First-principles data

We ran r2SCAN+rVV10 on the (1 0 0) face of TaSiAs (space group P4/nmm, tetragonal) (8.7 Å slab) and found that its density of states within about 0.2 eV of the Fermi energy is 0.439 states/eV per atom. When CdZnW2O8 (space group P2) is calculated with PBEsol, the a-axis length is 4.838 Å, the cell length b is 5.842 Å and the lattice parameter c is 5.004 Å. When the (1 1 0) face of NbAs (niobium arsenide) (space group I4$_1$md, tetragonal) (8.5 Å slab) is calculated with PBE (remark: doubtful: it includes the strain energy of another functional's geometry), the γ$_{surf}$ is 1.8 J/m2. When the (11$\bar{2}$0) face of Zr$_2$CSn MAX phase (6.7 Å slab) is calculated with PBEsol, the density of states within about 0.2 eV of the Fermi energy is 0.687 states/eV per atom. When the (0 1 0) face of Cd$_2$ZnS$_2$Se (space group Imm2, orthorhombic) (18.2 Å slab) is calculated with PBEsol, the electron affinity χ is 4.5 eV. When Ga substituting for Si (site 4 of 4) in Ni3IrSi4 (space group Pm) (1 in 16) is calculated with r2SCAN, the density of states within about 0.4 eV of the Fermi energy is 0.265 states/eV per atom. We ran PBEsol on $\mathrm{V_{Ba}}^{0}$ (site 1 of 3) in Ba$_4$Ta$_2$O$_9$ (space group P6$_3$/m, hexagonal) (periodic cell with 30 atoms) (remark: doubtful) and found that its net spin magnetization integrated over the cell is 0.000 μ_B and its largest atomic spin magnetic moment is 0.000 μ_B. We ran PBE on the (1 1 0) face of W$_2$MoSi$_6$ (space group C2/m, monoclinic) (8.5 Å slab) and found that its density of states within about 0.2 eV of the Fermi energy is 0.384 states/eV per atom. We ran HSE06@PBE on InGa$_2$Al$_3$As$_4$P$_2$ (space group P1, triclinic) and found that its calculated VBM–CBM gap is 1.9 eV. We ran rVV10 on In$_2$BrI (space group Amm2, orthorhombic) and found that its m$_h$* (harmonic average over directions) is 0.311 m₀. We ran PBE on $\mathrm{V_{Al}}^{0}$ in LaAlO$_3$ (LAO) (space group I4/mcm, tetragonal) (40-atom supercell, referenced to the pure elements) and found that its energy of formation is 11.8 eV. We ran PBE on the (1 0 0) face of Li$_2$Mg (space group Cmcm, orthorhombic) (12.2 Å slab) and found that its average nearest-neighbor distance is 2.867 Å, its distance between the top and bottom atomic planes of the slab is 9.713 Å and its min. internuclear distance is 2.781 Å.